GGA-PBEsol predicts that the (100) Zr2SiGe surface (space group #31) (7.6 Å thin film) has a mean distance to the nearest neighbour of 2.582 Å, a distance between the film's outermost nuclei of 5.957 Å and a shortest distance between two atoms of 2.467 Å.

DFT-LDA gives the (100) surface of ruthenium silicide (Ru5Si3) (space group #55) (5.2 Å thin film) a mean distance to the nearest neighbour of 2.397 Å, a distance between the film's outermost nuclei of 4.243 Å and a shortest distance between two atoms of 2.357 Å.

GGA-PBEsol gives the (010) surface of chromium aluminum boride (CrAlB3) (space group #8) (8.8 Å thin film) (remark: doubtful) a mean distance to the nearest neighbour of 1.899 Å, a distance between the film's outermost nuclei of 7.751 Å and a shortest distance between two atoms of 1.657 Å.

GGA-PBEsol gives the (100) FeB-type zirconium monosilicide surface (6.9 Å thin film) a mean distance to the nearest neighbour of 2.546 Å, a distance between the film's outermost nuclei of 5.365 Å and a shortest distance between two atoms of 2.422 Å.

GGA-PBEsol gives a (111) film of PdCd3 (about 7 Å thick, with Hg for the outermost Cd) a mean distance to the nearest neighbour of 2.854 Å, a height between the outermost atoms of 5.314 Å and a distance from a replaced site to the nearest atom of the rest of the film of 2.987 Å.

GGA-PBE gives the (11-20) surface of Zn2STe (space group R3m) (4.1 Å film) a mean distance to the nearest neighbour of 2.359 Å, a distance between the film's outermost nuclei of 2.872 Å and a shortest distance between two atoms of 2.276 Å.

GGA-PBE gives the (111) L12 LaPd3 surface (space group #221) (9.8 Å thin film) a mean distance to the nearest neighbour of 2.907 Å, a distance between the film's outermost nuclei of 7.599 Å and a shortest distance between two atoms of 2.886 Å.

GGA-PBEsol gives a (110)-oriented slab of TaNb3 intermetallic (thickness ~12 Å, W replacing the outermost Nb atoms) a mean distance to the nearest neighbour of 2.709 Å, a height between the outermost atoms of 9.127 Å and a distance from a replaced site to the nearest atom of the rest of the film of 2.651 Å.

GGA-PBE gives the (110) bcc vanadium surface (6.4 Å thin film) a mean distance to the nearest neighbour of 2.528 Å, a distance between the film's outermost nuclei of 4.072 Å and a shortest distance between two atoms of 2.528 Å.

GGA-PBEsol gives the (10-10) B4 zinc oxide surface (5.6 Å thin film) a mean distance to the nearest neighbour of 1.873 Å, a distance between the film's outermost nuclei of 3.821 Å and a shortest distance between two atoms of 1.851 Å.

r²SCAN predicts that the (100) surface of yttrium rhodium silicide (YRh2Si2) (space group #139) (6.0 Å thin film) has a mean distance to the nearest neighbour of 2.489 Å, a distance between the film's outermost nuclei of 4.152 Å and a shortest distance between two atoms of 2.335 Å.

r²SCAN predicts that the (11-20) Ga2NAs surface (space group #156) (7.1 Å thin film) has a mean distance to the nearest neighbour of 2.031 Å, a distance between the film's outermost nuclei of 6.627 Å and a shortest distance between two atoms of 1.864 Å.